First-principles data

Compound  Space group  Case  Theory  Result
S5Ta2  C2/m, monoclinic  -  r2SCAN+rVV10  ρ 5.76 g/cm³; energy relative to competing phases 20 meV atom⁻¹; cohesive energy (E_coh) 5.59 eV per atom
FeTa2Te6  C2/m, monoclinic  -  r2SCAN+rVV10  ρ 7.30 g/cm³; energy relative to competing phases 138 meV atom⁻¹; cohesive energy (E_coh) 4.26 eV per atom; N(E_F) 0.19 per eV per atom
Y3NiBSe7  P63  -  r²SCAN  ρ 5.59 g/cm³; energy relative to competing phases 47 meV atom⁻¹; cohesive energy (E_coh) 4.85 eV per atom
O6Ru2W  I4_1/amd, tetragonal  -  r²SCAN  ρ 6.19 g/cm³; energy relative to competing phases 284 meV atom⁻¹; cohesive energy (E_coh) 5.52 eV per atom
BiMoO4  P2_1/c, monoclinic  -  r2SCAN+rVV10  ρ 8.00 g/cm³; energy relative to competing phases 84 meV atom⁻¹; cohesive energy (E_coh) 5.13 eV per atom
BiIn3Te6  P-1, triclinic  -  r²SCAN  ρ 5.67 g/cm³; energy relative to competing phases 9 meV atom⁻¹; cohesive energy (E_coh) 2.71 eV per atom
BGa6  Pm-3m, cubic  -  r²SCAN  ρ 5.73 g/cm³; energy relative to competing phases 213 meV atom⁻¹; cohesive energy (E_coh) 3.11 eV per atom; N(E_F) 0.31 per eV per atom
IrOF4  I4/m  -  r²SCAN  ρ 5.89 g/cm³; cohesive energy (E_coh) 3.65 eV per atom
Zr2NiGe2  C2/m  -  r²SCAN  ρ 7.62 g/cm³; energy relative to competing phases 18 meV atom⁻¹; cohesive energy (E_coh) 5.60 eV per atom; N(E_F) 0.58 per eV per atom
HTlV  P2_1/m, monoclinic  -  r²SCAN  ρ 9.51 g/cm³; energy relative to competing phases 418 meV atom⁻¹; cohesive energy (E_coh) 2.80 eV per atom; N(E_F) 0.18 per eV per atom
CoNiS4Sn  Pnma, orthorhombic  -  r2SCAN+rVV10  ρ 5.33 g/cm³; energy relative to competing phases 129 meV atom⁻¹; cohesive energy (E_coh) 4.09 eV per atom; N(E_F) 0.28 per eV per atom
Bi2Sb3P3  P1  -  r2SCAN+rVV10  ρ 6.42 g/cm³; energy relative to competing phases 23 meV atom⁻¹; cohesive energy (E_coh) 3.00 eV per atom; N(E_F) 0.02 per eV per atom
GaS5SnTa  P-1, triclinic  -  r2SCAN+rVV10  ρ 4.91 g/cm³; energy relative to competing phases 49 meV atom⁻¹; cohesive energy (E_coh) 4.61 eV per atom; N(E_F) 0.27 per eV per atom
BCr3Zn  Cmcm, orthorhombic  -  r²SCAN  ρ 6.76 g/cm³; energy relative to competing phases 113 meV atom⁻¹; cohesive energy (E_coh) 3.72 eV per atom; N(E_F) 0.20 per eV per atom
CCs2I  I-42d, tetragonal  -  r²SCAN  ρ 3.95 g/cm³; energy relative to competing phases 125 meV atom⁻¹; cohesive energy (E_coh) 3.35 eV per atom
Sn3Ti  Cmce, orthorhombic  NM calculation  r²SCAN  ρ 6.65 g/cm³; cohesive energy (E_coh) 3.65 eV per atom; N(E_F) 0.678 per eV per atom
Cr2InSi  P-1  -  r²SCAN  ρ 6.47 g/cm³; energy relative to competing phases 89 meV atom⁻¹; cohesive energy (E_coh) 3.57 eV per atom; N(E_F) 0.50 per eV per atom
F7PtTi  P-1, triclinic  -  r2SCAN+rVV10  ρ 5.30 g/cm³; energy relative to competing phases 62 meV atom⁻¹; cohesive energy (E_coh) 4.49 eV per atom
As4Nb2Sr3  C2/m, monoclinic  -  r²SCAN  ρ 5.28 g/cm³; energy relative to competing phases 219 meV atom⁻¹; cohesive energy (E_coh) 4.19 eV per atom; N(E_F) 0.11 per eV per atom
Hf2Se5  Cmcm, orthorhombic  -  r2SCAN+rVV10  ρ 6.65 g/cm³; energy relative to competing phases 69 meV atom⁻¹; cohesive energy (E_coh) 5.10 eV per atom
MgP4Pd5  P4/mbm, tetragonal  -  r2SCAN+rVV10  ρ 7.26 g/cm³; energy relative to competing phases 87 meV atom⁻¹; cohesive energy (E_coh) 4.32 eV per atom; N(E_F) 0.22 per eV per atom
Cu6In  P3m1, trigonal  -  r²SCAN  ρ 9.01 g/cm³; energy relative to competing phases 18 meV atom⁻¹; cohesive energy (E_coh) 3.68 eV per atom; N(E_F) 0.29 per eV per atom
Mg4NiO5  I4/m, tetragonal  -  r²SCAN  ρ 4.24 g/cm³; energy relative to competing phases 6 meV atom⁻¹; cohesive energy (E_coh) 5.19 eV per atom
MnTe2Ti  Pmmn, orthorhombic  -  r2SCAN+rVV10  ρ 6.32 g/cm³; energy relative to competing phases 46 meV atom⁻¹; cohesive energy (E_coh) 4.00 eV per atom; N(E_F) 0.33 per eV per atom